Computed values

ZrTiN2 (C2/m) / DFT (PBE) / formation energy -1.70 eV/atom
Zn5Pb (R32) / revPBE / density of states within about 0.2 eV of the Fermi level 0.251 states/eV per atom
MgZnO2 (P3m1), P3m1 chemical order, 17% hetero-pairs / PBEsol+D3(BJ) (remark: doubtful: it includes the strain energy of another functional's geometry) / energy relative to the P3m1 order with 33% unlike pairs 2.208 meV/atom
KLaAu4O8 (I-4), (001)-plane biaxial strain: -1% / SevenNet-0 (machine-learned potential) / energy relative to the unstrained cell 1.076 meV/atom / mean in-plane stress, positive in tension -1.174 GPa
MgI2 (R-3m), -2.4% biaxial strain in the (0001) plane, other dimensions held / SevenNet-l3i5+D3(BJ) (machine-learned potential) / lowest optical phonon at the zone centre (negative if imaginary) 59.26 cm⁻¹
CoSn (Pm-3m) / WC / magnetic moment 0.30 μB/atom
HfSSe (P3m1), P3m1 chemical order, 50% hetero-pairs / r2SCAN+D3(BJ) / volume 23.6 Å³/atom
L12 AuCu3 / r2SCAN meta-GGA / density of states within about 0.2 eV of the Fermi level 0.276 states/eV per atom
hafnium carbide (P63/mmc), wurtzite-type initial configuration / DFT (PBEsol) / formation energy -0.71 eV/atom [experiment: HfC (NaCl type, Fm-3m): formation enthalpy -219 kJ/mol]
manganese gallium nitride (Pm-3m) / DFT (PBE) / density of states within about 0.2 eV of the Fermi level 0.637 states/eV per atom / spin polarisation near the Fermi level -27.49 % / largest spin moment on one atom 0.948 μB [experiment: ordered moment 2.34 μB (cubic, for Mn, 4.2 K)]
Sc3AlN4 (Pmmm) / r2SCAN meta-GGA / shear modulus (Hill average) 167.1 GPa / Young's modulus (Hill average) 400.8 GPa / Poisson's ratio (Hill average) 0.199 / longitudinal speed of sound in a polycrystal 10.25 km/s / transverse speed of sound in a polycrystal 6.280 km/s
cadmium silicon arsenide (Aem2) / DFT (PBEsol) / formation energy -0.05 eV/atom [experiment: CdSiAs2 (I-42d): formation enthalpy -74.5 kJ/mol]
Ga3AlAs4 (P3m1) / DFT (PBEsol) / calculated smallest direct gap 0.617 eV [experiment: Ga0.75Al0.25As (alloy, F-43m): band gap 1.81 eV (film, 300 K, direct, reflectivity)]
Mn5CuSb2 (I4/mcm) / DFT (PBE) / volume 15.5 Å³/atom
AgCu2Ga (P4/mmm), (001)-plane biaxial strain: +3% / r2SCAN meta-GGA (remark: doubtful) / energy relative to the unstrained cell 4.576 meV/atom
Mg3Sb2As2P2 (Cmm2) / DFT-LDA / density of states within about 0.2 eV of the Fermi level 0.243 states/eV per atom
SnGe2N4 (R3m) / PET-OMAD-S (machine-learned potential) / shear modulus (Hill average) 133.2 GPa / Young's modulus (Hill average) 327.0 GPa / elastic constant C11 408.7 GPa / elastic constant C12 109.9 GPa / elastic constant C13 83.43 GPa / elastic constant C33 425.8 GPa
3C-germanium carbide, (001)-plane biaxial strain: +1% / MACE-MPA-0 (machine-learned potential) / energy relative to the unstrained cell 2.219 meV/atom / mean in-plane stress, positive in tension 2.858 GPa
AlB3N3P (Cm), ε_[001] = -0.5%, uniaxial / PBE+D3(BJ) / density of states within about 0.4 eV of the Fermi level 0.113 states/eV per atom
Fe3CoB4 (C2221) / r2SCAN+rVV10 / magnetic moment 0.60 μB/atom
copper gallium oxide (Cmc21), (001)-plane biaxial strain: +1% / rev-vdW-DF2 / energy relative to the unstrained cell 1.350 meV/atom / mean in-plane stress, positive in tension 1.988 GPa
In6Ga6TeS2Se9 (P31m), +3.6% biaxial (0001) strain at constant perpendicular cell length / GLLB-SC / calculated smallest direct gap 0.558 eV
WSeTe, 2D sheet / RPBE (remark: doubtful) / ionization potential 4.49 eV
hexagonal GST-147 (P-3m1), (0001)-plane biaxial strain: +2.4% / HSE06@PBE (remark: doubtful: the step to a band edge, which was taken from another method's bands, may not hold here) / calculated smallest direct gap 0.203 eV